According to r2SCAN, La₂AgSi in Amm2, no. 38 has a Si 3p orbital occupancy per atom of 3.1 and a barycentre of the filled part of the Si 3p band referenced to the Fermi energy of -1.67 eV.
At the r2SCAN+U level, Ca2CrO4 in Pna21 shows a CBM effective mass of 15.00 m_e.
At the r2SCAN level, BaPd₂SnS₄ in I4̄2m, no. 121 shows a first-neighbor distance r(Pd–S) of 2.46 Å, a first-neighbor distance r(Sn–S) of 2.47 Å and a first-neighbor distance r(Ba–S) of 3.19 Å.
At the r2SCAN+U level, Sr₃CrV₂O₉ in P3̄m1, no. 164 shows a mean atoms-in-molecules (AIM) charge on Sr of 1.63 e, a mean atoms-in-molecules (AIM) charge on Cr of 1.89 e, a mean atoms-in-molecules (AIM) charge on V of 2.29 e and a mean atoms-in-molecules (AIM) charge on O of -1.26 e.
According to r2SCAN+rVV10, Ce₄B₄At₅ in C2/m, no. 12 has a closest B–B contact distance of 1.60 Å, a first-neighbor distance r(Ce–B) of 2.63 Å and a first-neighbor distance r(Ce–At) of 3.31 Å.
According to r2SCAN, Mg₂NiGe₂ in C2/m, no. 12 has a main component Vzz of the EFG tensor at Ni of 2.33 ×10²¹ V/m², an EFG asymmetry (Ni) of 0.42, an absolute value of the nuclear quadrupole coupling constant of nickel of 9.14 MHz and a highest NQR transition frequency for Ni of 4.70 MHz.
According to r2SCAN, Y₂Cu₆Zn in P3̄m1, no. 164 has a σ_abs/V for a small spherical nanoparticle in water at λ = 400–700 nm of 25 μm²/μm³ and a σ_abs/V for a small spherical nanoparticle in water at λ = 700–1350 nm of 3.4 μm²/μm³.
According to r2SCAN+rVV10, CaIn2SnCl6 in R3 has a CBM effective mass of 1.60 m_e.
At the r2SCAN+rVV10 level, SbP₂O₆F₂ in P3̄, no. 147 shows an O 2p orbital occupancy per atom of 4.9, an occupied O 2p band centre relative to the VBM of -5.06 eV, a F 2p orbital occupancy per atom of 5.5 and an occupied F 2p band centre relative to the VBM of -7.04 eV.
At the r2SCAN+rVV10 level, Ca6N2Te3 in I4/mmm shows a mean Bader atomic volume of calcium of 14.3 Å^3, a mean Bader atomic volume of nitrogen of 21.9 Å^3 and a mean Bader atomic volume of tellurium of 50.6 Å^3.
At the r2SCAN level, Ir₂GeSb in Pmc2₁, no. 26 shows a mean Bader atomic volume of iridium of 19.4 Å^3, a mean Bader atomic volume of germanium of 13.7 Å^3 and a mean Bader atomic volume of antimony of 17.3 Å^3.
According to r2SCAN+rVV10 shifted to the HSE06 gap, K2CaCl4 in Pbam has a n (E ∥ a, λ = 589 nm) of 1.61, a refractive index nb at 589 nm of 1.61 and a c-axis refractive index at 589 nm of 1.62.